Computed values

Q: What does DFT (r2SCAN) give for a Zn atom (neighbours O at 1.89, 1.95 and 2.04 Å; H at 1.74 Å; nearest metal Ga at 3.02 Å; 1.74 Å from the defect) at an O vacancy holding one H (charge -1; as H on metal; the missing O was bonded to 1 In and 2 Zn; nearest metals Zn at 1.9 Å, In at 2.2 Å, Zn at 2.4 Å, Ga at 3.0 Å and Zn at 3.5 Å) in amorphous InGaZnO$_{4}$ (remark: not checked against measurements; a learned potential made the glass; metals trap two of the electrons, and in HSE06 such forms are almost never as stable as charge +1; without the cell's charged background, about 0.2 eV higher per unit of positive charge; with the core hole its sign may differ)?
A: The initial-state contribution to the Zn 1s binding energy shift from the average over Zn atoms in the defect-free film is 0.49 eV and the initial-state chemical shift of the Zn 1s XPS binding energy from the same atom's defect-free value is 0.90 eV.